Q: What does HSE06 on r2SCAN geometries give for an ordered alloy with Se on 1 of 16 Si sites in Si [No. 227] (F4̄3m Si₁₅Se cell, zero net charge, [111] tensile loading, transverse and shear stresses relaxed) (remark: the structure may change to another form before the highest stress; on a coarse k-mesh that may miss the band edges)?
A: The band gap at the r2SCAN peak stress (highest occupied to lowest unoccupied level, zero if the solute adds carriers) is 0.00 eV.